Calculated properties

SiI₂CH₂CHCH₂(ads) → CH₂CHCH₂(ads) + SiI₂(ads) on RhSi(011) with Si termination, MnP structure type, axes b < a < c by rev-vdW-DF2 (remark: not checked against measurements) → reaction energy (each species adsorbed separately) -0.13 eV
iridium in Fm3̄m, randomly distributed substitutional P on Ir sites, concentration of 5.8 per 100 host sites by r2SCAN on PBEsol geometries → rough share of the projected density of states at the Fermi level (on Ir) 99 %, rough share of the projected density of states at the Fermi level (on P) 1 %
dissociation of adsorbed CH₂C into adsorbed CHC and H on the N/Ti-terminated TiN(100) surface by harmonic transition-state theory on rev-vdW-DF2 (remark: this method missed its lab check on barriers) → log10 of the forward rate constant in s⁻¹ (200 °C) -2.0, log10 of the forward rate constant in s⁻¹ (300 °C) 0.9, log10 of the forward rate constant in s⁻¹ (400 °C) 2.8, log10 of the backward rate constant in s⁻¹ (300 °C, per site at unit coverages) 6.7
Ge(100)-(2×1), with one OH and one H on each dimer, and every OH on the same side of the row, loss peak (mostly the O-H stretch of OH bonded to Ge) in the infrared difference spectrum (after less before, reacting groups only, field normal to the surface, 20 cm-1 line width) of the step O-H* + SiMe3(NMe2) → O-SiMe3* + HNMe2, 1.3 nm² cell by r2SCAN+rVV10 (remark: not checked against measurements; this method's intensities are noisy on Si and Ge, and weak ones by twofold or more; the product may have lower forms) → infrared intensity lost (per cell, as that of one line of the same height) 59 km/mol
absorbed moisture (a single H2O, molecular or as two -OH groups) in amorphous indium-gallium-zinc oxide with a metal atom ratio of 1:1:2, average over sites adjacent to voids by HISS (remark: a learned potential made the glass; not checked against measurements, and a related check on crystals missed) → energy as two hydroxyls less that as the whole molecule -0.63 eV
transition state of the gas-phase oxygen transfer RhCp + N2O → RhOCp + N2, triplet pathway by ωB97X-D3(BJ) → N-O distance (breaking bond) 1.56 Å, N-O Mayer bond order (breaking bond) 0.74, Rh-O distance (forming bond) 1.98 Å, Rh-O Mayer bond order (forming bond) 0.63
(OH + H)/Si(100)-(2×1) (one pair per dimer, all OH on one side of the row), F atom (in C2HF3O2; bonded to C; one of 3 alike) of reacted CF3COOH (inserted into a surface Si-Si bond), adsorbate coverage of 0.85 per nm² by PBEsol ΔSCF on r2SCAN+rVV10 geometries (remark: not checked against measurements; other products may be lower) → core-level F 1s binding-energy shift (relative to F bonded to C in gaseous CF3COOH) -2.00 eV
V_O near an interface of Hf₀.₅Zr₀.₅O₂/SiO₂/Si(001), 0.8 Å into the amorphous SiO2 from interface 3, the second interface of SiO2 with Hf0.5Zr0.5O2, at a site bonded to 1 Hf + 1 Si + 1 Zr by HSE06 (remark: one site in one model; the defect moves or rebonds away from this site) → net spin moment (charge state 0) 0.00 μB, shortest distance across the vacancy, Hf-Zr (charge state 0) 3.36 Å
TiCl₄ adsorbed on the clean Ni(111) surface, molecular adsorption, coverage 1.20 nm⁻² by r2SCAN+rVV10 (remark: at best metastable, as a reacted form is lower in r2SCAN+rVV10) → shortest bond from adsorbate Cl to surface Ni 2.35 Å, shortest bond from adsorbate Ti to surface Ni 2.10 Å, largest change in Ti-Cl bond length on adsorption 0.268 Å
(110)-oriented rutile SnO₂ with a bare surface, reaction Sn* + WF6(g) → [1 W in Sn's place, with 2 F adsorbed]* + SnF4(g) at a top Sn atom (originally bonded to 5 O), cell area 1.29 nm² by r2SCAN+rVV10 (remark: not checked against measurements; sensitive to the slab's thickness) → reaction energy of the conversion 1.17 eV
isolated Cl⁰–Pb⁰ atom pair, state: lowest found, energy reference: free atoms by scalar-relativistic Hartree-Fock (remark: not checked against measurements) → interaction energy (0.3 Å apart) 8146.8 eV, interaction energy (0.35 Å apart) 5509.4 eV, interaction energy (0.4 Å apart) 3837.0 eV, interaction energy (0.45 Å apart) 2734.9 eV, interaction energy (0.5 Å apart) 1999.4 eV, interaction energy (0.6 Å apart) 1144.1 eV
the aqueous equilibrium [MoOCl2(H2O)3] + Cl⁻ + H⁺ ⇌ [MoCl3(OH)(H2O)2] + H2O by r2SCAN-D4/SMD//B3LYP-D4 with 12 explicit outer waters (remark: not checked against measurements, and ωB97M-V/SMD's mean absolute error on binding constants is 1.8 log units) → log10 of the equilibrium constant at 25 °C 2.1
Al₂O₃-covered Ge(001), O atom (bonded to 3 Al at 1.76 to 1.89 Å; 4.9 Å into the amorphous Al2O3 from the interface) in a stack by PBEsol ΔSCF on HSE06 geometries (remark: atoms' shifts narrowly missed their lab check; one small model of the interface) → core-level O 1s binding-energy shift (relative to the mean line inside the amorphous Al2O3) 0.09 eV, initial-state part of the O 1s shift (relative to the mean line inside the amorphous Al2O3) 0.05 eV, final-state (screening) part of the O 1s shift (relative to the mean line inside the amorphous Al2O3) 0.04 eV
the gas-phase dissociation CHF2Br → CF2Br + H by ωB97M-V//ωB97X-D3(BJ) (remark: not checked against measurements) → bond dissociation energy at 0 K 4.27 eV
anion dissociation (ZrCl₃(OCH₂CF₃)⁻ → ZrCl₂(OCH₂CF₃) + Cl⁻, gas phase) by ωB97M-V//ωB97X-D3(BJ) (remark: not checked against measurements) → dissociation energy at 0 K 2.73 eV
Ru at the Σ5 (210)[001] symmetric tilt grain boundary in bcc Mo, one solute atom per 0.89 nm² by PBEsol (remark: only its sign in r2SCAN was checked against measurements; the fracture surfaces are metastable) → Rice-Wang change in the work of separation per solute atom (negative if embrittling) (solute at its most stable site on either fracture surface) -0.02 eV